Formula, Space group, Theory, Calculated VBM–CBM gap [eV]
MnNi3S4, P-43m, hybrid DFT (HSE06), 0.00
As₂CaCsRbSr, No. 25, HISS, 1.92
Mg₄SSe₄Zn, No. 160, hybrid DFT (HSE06), 3.06
CoPt₃, No. 166, OFR2, 0.00